First-principles data

tetragonal Rh<sub>2</sub>KAs<sub>2</sub> (I4/mmm), (101) slab, 11.4 Å slab by r2SCAN → surface energy σ 0.9 J m-2
tetragonal InZn<sub>2</sub>Au<sub>2</sub> (P4/mbm), neutral In-on-Zn antisite defect, relative to the pure elements, supercell of 30 atoms by r2SCAN → defect formation energy 0.3 eV
triclinic Al<sub>3</sub>PAsSb (P1), Ti at the Al position (site 6 of 6), 1 of 24 replaced by r2SCAN → total magnetic moment per cell 1 μ_B, largest local magnetic moment (spin contribution) 0.848 μ_B
La3PdCu3 (Imm2) by r2SCAN → mean density of states in a window of roughly ±0.4 eV centred on E<sub>F</sub> 0.791 states/eV per atom
cubic PtRb<sub>2</sub>H<sub>6</sub> (Fm-3m), (110) slab, 6.0 Å slab by rVV10 → electron affinity (EA) 1.5 eV
rhombohedral PtBa<sub>4</sub>O<sub>6</sub> (R-3c), Nb at the Pt position, 1 of 4 replaced by PBEsol → total magnetic moment per cell 0.997 μ_B, largest local magnetic moment (spin contribution) 0.163 μ_B
hexagonal Co<sub>3</sub>Si (P6<sub>3</sub>/mmc), W at the Co position, 1 of 18 replaced by PBEsol → substitution energy E<sub>sub</sub> 0.6 eV
monoclinic AuAgK<sub>2</sub>S<sub>2</sub> (C2/m), (100) slab, 12.1 Å slab by LAK → VBM depth below vacuum 4.2 eV